DFT results

WC run on trigonal Y3As2Bi (10-10) (P-3m1), t_film = 7.2 Å finished: E_vac − E_CBM = 3.71 eV
rev-vdW-DF2 run on La2AgAuGa4 (Amm2) (remark: doubtful: it includes the strain energy of another functional's geometry) finished: ΔHf = -0.62 eV atom⁻¹
PET-OMAD-S (machine-learned potential) run on tetragonal La2Cu2Ga (P4/mbm), Zn-for-Ga substitution (Zn_Ga), sublattice concentration 1/6 finished: substitutional energy = 0.57 eV
GGA-PBEsol run on CoCu8 (I4/mmm), (101) surface, 9.7 Å film finished: magnetic moment = 0.14 Bohr magnetons per atom
HSE06+D3(BJ) run on GeS2 (P42/nmc), Re substituting for Ge, 1 in 8 (remark: doubtful: a hybrid seldom loses a moment, so this one has probably kept a false state from its start) finished: theoretical largest energy gap near the Fermi level = 0.820 eV, theoretical E_gap (HOMO-LUMO) = 0.000 eV, cell spin magnetic moment = 0.000 μ_B, highest spin moment of any atom = 0.000 μ_B [measured: undoped GeS2 (phase not stated): band gap = 3.4 eV]
r²SCAN+D4 run on CdHgSe2 (P3m1), neutral Cd-on-Hg antisite (site 2 of 3), 36-atom cell, from the pure elements finished: ΔEf = -1.02 eV
r²SCAN run on SnPbHgO2Cl2 (Cm) finished: volume per atom = 22.0 Å³/atom
MVS run on tetragonal Ta3Mo (100) (I4/mmm), t_film = 11.5 Å finished: electronic DOS in a window of about ±0.2 eV centered on the Fermi energy = 1.048 states/eV per atom
HSEsol run on orthorhombic Y3Zn2Al3 (Cmcm) finished: theoretical energy band gap = 0.00 eV
r²SCAN+D4 run on tetragonal potassium tetrafluorobromate (I4/mcm), Ba-for-K substitution (Ba_K), sublattice concentration 1/4 finished: cell spin magnetic moment = 1 μ_B, highest spin moment of any atom = 0.192 μ_B
r²SCAN run on Ti4Cu5Ag7 (P-43m) finished: electronic DOS in a window of about ±0.4 eV centered on the Fermi energy = 0.740 states/eV per atom
HSE run on orthorhombic ordered Ga0.5In0.5As (110) (Pmc21), t_film = 10.7 Å finished: nearest-neighbor distance averaged over all atoms = 2.479 angstrom, slab thickness between the outermost nuclei = 8.920 angstrom, minimum atomic pair distance r_min = 2.369 angstrom
SevenNet-0 (machine-learned potential) run on Hf3S2SeTe3, neutral antisite Se on the Te sublattice (Se_Te) in a sheet, vs. pure elements, 36 atoms/cell finished: ΔEf = -0.90 eV
HSE run on monoclinic ordered Ta0.25Nb0.75Al3 (P2/m), Ni-for-Al substitution (Ni_Al) (site 1 of 6), sublattice concentration 1/24 finished: substitutional energy = 0.83 eV
GGA-PBEsol run on trigonal In2BAs3 (P3m1), neutral vacancy on the As sublattice (V_As) (site 5 of 6), vs. pure elements, 48 atoms/cell finished: ΔEf = 1.33 eV
HSE06+D3(BJ) run on Ta2W3S5Se5 (Cm), Te substituting for Se (site 1 of 5), 1 in 15 finished: substitutional energy = 0.88 eV